* ScYAl2O6 (space group Imm2, no. 44): PBEsol minimum optical phonon frequency ω_min at the Γ point (imaginary modes negative) -81.42 cm^-1, ε∞ (isotropic average) 4.390, directionally averaged long-wavelength refractive index 2.095
* FeSbAs (space group Pmn21, no. 31), +0.5% biaxial strain in the (001) plane: PBE minimum optical phonon frequency ω_min at the Γ point (imaginary modes negative) 89.70 cm^-1